Calculated properties

Task: estimate the BEEF-vdW result for PbCdTeO<sub>6</sub> [P312].
Answer: formation enthalpy -1.00 eV atom⁻¹

Q: What does LDA give for TlScGeI<sub>6</sub> [P312]?
A: The formation enthalpy is -1.13 eV atom⁻¹.

Task: estimate the rev-vdW-DF2 result for PdSnPt<sub>2</sub>Se<sub>8</sub> [P-1].
Answer: formation enthalpy -0.34 eV atom⁻¹

Q: What does rSCAN give for VTiCN [I41md] (remark: doubtful: it includes the strain energy of another functional's geometry)?
A: The formation enthalpy is -1.21 eV atom⁻¹.

Q: What does PET-OMat-S (machine-learned potential) give for WNb<sub>4</sub>CN<sub>4</sub> [P-6m2]?
A: The formation enthalpy is -0.81 eV atom⁻¹.

Q: What does MS2 give for GeHfO<sub>3</sub> [P2<sub>1</sub>/m] (remark: doubtful: it includes the strain energy of another functional's geometry)?
A: The formation enthalpy is -2.66 eV atom⁻¹.

Task: estimate the AM05 result for ordered KSe<sub>0.25</sub>S<sub>0.75</sub> [P3m1].
Answer: formation enthalpy -0.88 eV atom⁻¹

Q: What does r²SCAN give for Al<sub>2</sub>GaN<sub>2</sub>P [Cm]?
A: The formation enthalpy is -0.90 eV atom⁻¹.

Q: What does r²SCAN give for CsZnInBr4Cl2 [C2]?
A: The formation enthalpy is -1.45 eV atom⁻¹.

Q: What does PBEsol give for PdMo [Pmma]?
A: The formation enthalpy is -0.05 eV atom⁻¹.

Q: What does r2SCAN+D3(BJ) give for TiNa<sub>2</sub>Rb<sub>2</sub>Se<sub>4</sub> [C222]?
A: The formation enthalpy is -1.38 eV atom⁻¹.

Q: What does HSE06 give for Cd<sub>2</sub>HgBeS<sub>4</sub> [R3m]?
A: The formation enthalpy is -0.64 eV atom⁻¹.

Q: What does SevenNet-l3i5 (machine-learned potential) give for Zn<sub>2</sub>RuGe [P6<sub>3</sub>/mmc] (remark: doubtful: it relaxed to a cell whose proportions differ from the given one's by over 8%)?
A: The formation enthalpy is -0.14 eV atom⁻¹.

Q: What does LDA give for IrPtSi [F-43m]?
A: The formation enthalpy is -0.70 eV atom⁻¹.

Q: What does HSE06 give for Nb<sub>2</sub>WS<sub>2</sub>Se<sub>4</sub> [P3m1] (remark: doubtful: it includes the strain energy of another functional's geometry)?
A: The formation enthalpy is -0.76 eV atom⁻¹.

Task: estimate the SG4 result for HgAg<sub>2</sub>GeSe<sub>2</sub>Te<sub>2</sub> [Fmm2].
Answer: formation enthalpy -0.08 eV atom⁻¹

Q: What does r²SCAN give for NaYIn2I6 [R3]?
A: The formation enthalpy is -1.29 eV atom⁻¹.

Q: What does HSE06 give for Ti<sub>2</sub>Ge [P-62m] (remark: doubtful: it includes the strain energy of another functional's geometry)?
A: The formation enthalpy is -0.69 eV atom⁻¹.

Q: What does SevenNet-0 (machine-learned potential) give for SrBaSi<sub>8</sub>O<sub>18</sub> [P312]?
A: The formation enthalpy is -2.87 eV atom⁻¹.

Task: estimate the OFR2 result for La<sub>2</sub>BaSe<sub>3</sub> [P-3m1].
Answer: formation enthalpy -2.17 eV atom⁻¹

Task: estimate the r²SCAN result for TaW4Nb [P-3m1].
Answer: formation enthalpy -0.07 eV atom⁻¹

Task: estimate the SCAN+rVV10 result for Zn<sub>2</sub>CdS<sub>2</sub>Se [Imm2].
Answer: formation enthalpy -0.83 eV atom⁻¹

Task: estimate the r²SCAN result for discandium carbide [Fd-3m].
Answer: formation enthalpy -0.64 eV atom⁻¹

Task: estimate the PBEsol result for Hg<sub>3</sub>CdBeS<sub>5</sub> [R3m].
Answer: formation enthalpy -0.38 eV atom⁻¹

Task: estimate the RPA@r2SCAN result for Sc<sub>2</sub>N [P-3m1].
Answer: formation enthalpy -1.30 eV atom⁻¹

Q: What does PBEsol give for ScInGe<sub>2</sub>O<sub>7</sub> [C2]?
A: The formation enthalpy is -2.14 eV atom⁻¹.

Task: estimate the optPBE-vdW result for GaInNSb [Pmn2<sub>1</sub>].
Answer: formation enthalpy 0.07 eV atom⁻¹

Task: estimate the PET-OMat-S (machine-learned potential) result for CuZnCsSe<sub>2</sub> [Cmme].
Answer: formation enthalpy -0.73 eV atom⁻¹

Q: What does LAK give for VTa<sub>2</sub>Si<sub>6</sub> [C222] (remark: doubtful: it includes the strain energy of another functional's geometry)?
A: The formation enthalpy is -0.35 eV atom⁻¹.

Task: estimate the r²SCAN result for palladium silicide [Immm].
Answer: formation enthalpy -0.51 eV atom⁻¹
In the lab, Pd2Si (P-62m) shows a formation enthalpy of -240 kJ/mol (298 K).

Q: What does r²SCAN give for RuNb<sub>3</sub> [Immm]?
A: The formation enthalpy is -0.23 eV atom⁻¹.

Q: What does r2SCAN+D4 give for ZnCdTe2 [Pmc21]?
A: The formation enthalpy is -0.53 eV atom⁻¹.